Calculated properties

Mo (molybdenum) (Im-3m), defect pair of interstitial nitrogen and off-center fluorine substituting for molybdenum, pair at 2.30 Å in a cell of 108 lattice sites, no bridging host atoms, 3 Mo in the first shell of F, 5 in that of N by r²SCAN → minimum N-Mo distance 1.98 Å